Computed values

Task: estimate the r2SCAN result for TiMo2Ge6 (C222).
Answer: length of lattice vector a 4.896 angstrom, b-axis lattice constant 8.426 angstrom and c-axis length 6.659 angstrom

Q: What does r2SCAN give for the In_Pd defect in monoclinic NiPd2Te4 (C2/m, #12) (1 in 8)?
A: The substitutional energy is 0.60 eV.

Q: What does HSE06 give for tetragonal Au2PdCr (P4/mmm, #123)?
A: The near-Fermi-level density of states (DOS, window half-width ≈ 0.4 eV) is 0.320 states/eV per atom, the spin polarization ratio near the Fermi energy is 55.59 %, the arithmetic mean of the Voigt and Reuss shear moduli is 46.36 GPa, the VRH-averaged elastic modulus E is 124.9 GPa, the elastic modulus C11 is 177.0 GPa and the elastic modulus C12 is 115.8 GPa.

Q: What does PBEsol give for the (101) surface of NbAu4 (I4/mmm) (5.7 Å film)?
A: The specific surface energy is 1.47 J/m².

Task: estimate the PET-MAD-S 1.6 (machine-learned potential) result for the Nb_W^0 defect in monoclinic Mo8W2Nb (C2/m, #12) (33-atom cell, from the pure elements).
Answer: formation energy E_f -0.26 eV

Task: estimate the r2SCAN result for the V_Ge^0 defect (6-fold site) in hexagonal NbTiGe (P-62m, #189) (27-atom cell).
Answer: average nearest-neighbor outward relaxation at the defect site -0.256 angstrom and maximum host-atom displacement 0.281 angstrom

Q: What does HSE06 give for a (100)-oriented surface of tetragonal SnCd2GeP4 (I-4, #82) (11.6 Å film)?
A: The VBM depth below vacuum is 5.29 eV.

Task: estimate the MS-PBEl result for a (001) film of WCr (about 12 Å thick, with Mo for the outermost W).
Answer: work function φ 3.86 eV

Q: What does r2SCAN give for monoclinic W2Ta3Hf3C8 (P2/m, #10)?
A: The cell volume per atom is 11.3 Å3/atom.

Task: estimate the BEEF-vdW result for a (101)-oriented surface of tetragonal AlTi5Sb2 (I4/mcm, #140) (11.5 Å film).
Answer: near-Fermi-level density of states (DOS, window half-width ≈ 0.2 eV) 1.186 states/eV per atom

Q: What does TASK give for a (10-10)-oriented surface of hexagonal RhYMg (P-62m, #189) (18.8 Å film)?
A: The work function φ is 2.45 eV.

Task: estimate the PBEsol result for a (110)-oriented surface of tetragonal ZnAg4Sc5 (P4/mmm, #123) (7.2 Å film).
Answer: specific surface energy 1.35 J/m²

Q: What does r²SCAN+D3(BJ) give for a neutral Sn vacancy in HfSnS2Te2 (P-3m1) (24-atom cell)?
A: The near-Fermi-level density of states (DOS, window half-width ≈ 0.4 eV) is 0.208 states/eV per atom.

Task: estimate the r²SCAN+D3(BJ)-ATM result for the (11-20) surface of Mg2InN (R-3m) (8.0 Å film) (remark: doubtful).
Answer: near-Fermi-level density of states (DOS, window half-width ≈ 0.2 eV) 0.167 states/eV per atom

Q: What does HSE06 give for the Cl_Se defect in triclinic SnAg2BaS3Se (P1, #1) (1 in 4)?
A: The calculated maximum bandgap in the neighbourhood of the Fermi energy is 0.775 eV and the calculated E_gap (HOMO-LUMO) is 0.000 eV.

Task: estimate the OFR2 result for tetragonal Ag2CuAu (P4/mmm, #123).
Answer: near-Fermi-level density of states (DOS, window half-width ≈ 0.4 eV) 0.280 states/eV per atom